Calculated properties

With r2SCAN+rVV10, we obtain for La2AsS (P4/mmm) an interband ε2 (0.5 eV) of 8.7, an interband ε2 (0.75 eV) of 3.1, an interband ε2 (1 eV) of 1.1, an interband ε2 (1.25 eV) of 0.70, an interband ε2 (1.5 eV) of 0.91 and an interband ε2 (2 eV) of 3.1.